DFT results

a 2-atom Ta cluster on hydroxylated α-Al2O3(0001), with 15.3 bridging OH per nm² (lowest form found, unreacted with the surface) was studied in HSE06+D3(BJ)//r2SCAN+rVV10 (remark: the same calculation in r2SCAN+rVV10 missed its lab check; rests on an intact structure that is metastable against reacting with the surface), where its energy gain per atom on clustering of isolated adatoms (positive if clustering is favorable) equals 1.45 eV, its detachment energy of one atom to an isolated adatom equals 2.89 eV and its E_b/n relative to isolated gas-phase atoms (positive = bound) equals 3.02 eV. Within RPBE, cluster of 5 Al atoms on Mo(110) (most stable configuration found, no reaction with the surface) (remark: the same calculation in r2SCAN+rVV10 missed its lab check) is found to have an energy gain per atom on clustering of isolated adatoms (positive if clustering is favorable) of 0.29 eV, a detachment energy of one atom to an isolated adatom of 0.31 eV, an energy per metal atom referenced to the bulk phase of the metal of -0.67 eV, an E_b/n relative to isolated gas-phase atoms (positive = bound) of 3.82 eV and an energy required to break up into separate 3- and 2-atom clusters on the surface of 0.46 eV.